Simulation summary

a-HfO₂ with a surface OH coverage of 6.7 per nm², reaction O-H* + HfCl4 → O-HfCl3* + HCl at a full inhibitor layer of dichlorodimethylsilane (bound by SiMe2Cl2 + H* → SiC2H6Cl* + HCl; 3.3 per nm²), at a gas pressure of 10 Pa, in a 1.19 nm² simulation cell / transition-state theory on HSE06-D3(BJ)//r2SCAN+rVV10 (remark: not checked against measurements; one patch of a glass that a learned potential made; with estimated vibrations) / Arrhenius activation energy at 250 °C, relative to the adsorbed state: 2.09 eV / common logarithm of the forward reaction rate coefficient (per second, from the adsorbed state) at 250 °C: -7.0 / log10 of the backward rate constant (s⁻¹) at 250 °C: -1.5 / −k_B d ln k_des/d(1/T) of the gaseous product at 250 °C: 0.19 eV / 250 °C desorption rate constant of the gaseous product, as log10(k/s⁻¹): 12.4 / log10 γ (γ = reaction probability per collision) at 250 °C: -17.0